Simulation summary

When a surface Al atom (bonded to H and 3 O; 0.7 Å above the adsorbate-free surface's top heavy atom) beside reacted SiH2I2 (split into SiH (on O), H (on Al) and 2 × I (on Al)) on bare α-Al2O3(0001) (coverage 0.73 per nm²) is calculated with r2SCAN ΔSCF on r2SCAN+rVV10 geometries (remark: its lab check passed, but had no case like this; other products may be lower), the XPS chemical shift of Al 2p3/2 from the substrate component is -0.97 eV, the Al 2p3/2 CLS in the initial-state approximation, relative to the substrate peak is -1.34 eV and the final-state (screening) contribution to the Al 2p3/2 binding energy shift from the substrate line is 0.37 eV.